{"compound": "gaseous Al(O)Me⁻", "system": "doublet, anion of: methyloxoaluminium", "method": "ωB97X-D3(BJ)", "zero-point energy [eV]": 1.009, "min. harmonic vib. freq. [cm-1]": 67, "highest harmonic frequency ω_max [cm-1]": 3107}
{"compound": "gaseous WF4Cl⁺", "system": "singlet, cation of: chlorotetrafluorotungsten", "method": "ωB97X-D3(BJ)", "zero-point energy [eV]": 0.322, "min. harmonic vib. freq. [cm-1]": 42, "highest harmonic frequency ω_max [cm-1]": 817}